DFT results

atomic Pd adsorbed on the Si-terminated (100) facet of PdSi (structure type MnP), bulk-terminated surface by RPBE + transition-state theory with r2SCAN vibrations (remark: the same calculation in r2SCAN missed its lab check on pure metals' adatoms; its lowest form is Pd on Si's site plus Si adatom; a lower form of the defect may exist; may not be converged with the cell's size; another, rearranged cut of this plane is lower; this ideal face wouldn't be stable in equilibrium) → log10 of the defect diffusivity along [010] in cm²/s at 300 °C -7.2, base-10 logarithm of the surface mass-transport coefficient δD in cm³ s⁻¹ in the [010] direction at 100 °C, stoichiometric material -22.6, base-10 logarithm of the surface mass-transport coefficient δD in cm³ s⁻¹ in the [010] direction at 300 °C, stoichiometric material -19.0, base-10 logarithm of the surface mass-transport coefficient δD in cm³ s⁻¹ in the [010] direction at 400 °C, stoichiometric material -18.0
Al<sub>3</sub>Ir (P6<sub>3</sub>/mmc), complex of one Al atom on an Ir site and one Ir vacancy by PBEsol + transition-state theory with r2SCAN vibrations (remark: the same calculation in r2SCAN missed its lab check on diffusion in compounds; its lowest form is Al vacancy plus 2 × Al on Ir's site; a lower path may exist; may depend on the cell's size; may not be converged with the cell's size; the crystal distorts easily, so it may depend on the cell; an unusually large prefactor, for which the harmonic approximation is untested) → base-10 logarithm of the point-defect diffusivity (cm²/s) at 300 °C for migration within the basal plane -28.8
Mo adatom on the terminating Si layer of the C11b MoSi<sub>2</sub>(101) slab, unreconstructed surface, lowest-energy termination by PBEsol + transition-state theory with r2SCAN vibrations (remark: the same calculation in r2SCAN missed its lab check on pure metals' adatoms; this ideal face wouldn't be stable in equilibrium) → log10 of the defect diffusivity along [010] in cm²/s at 300 °C -10.5
Ti vacancy on Si/Ti-terminated C54 TiSi2(100), as-cut bulk termination, a the shortest axis, c the longest axis by PBEsol + transition-state theory with r2SCAN vibrations (remark: the same calculation in r2SCAN missed its lab check on pure metals' adatoms; a lower path may exist; may depend on the cell's size; may not be converged with the cell's size; this ideal face wouldn't be stable in equilibrium) → log10 of the defect diffusivity along [0-11] in cm²/s at 300 °C -13.7